We ran r²SCAN+rVV10 on the B interstitial (B$_{\mathrm{i}}$) in 2H-tungsten disulfide and found that its nearest-neighbor B-S distance (charge state +1) is 1.66 Å, its nearest-neighbor B-S distance (charge state 0) is 1.68 Å and its nearest-neighbor B-S distance (charge state -1) is 1.71 Å.
We ran DD-RSH-CAM on the B interstitial (B$_{\mathrm{i}}$) in rhombohedral molybdenum disulphide and found that its nearest-neighbor B-S distance (charge state -1) is 1.71 Å.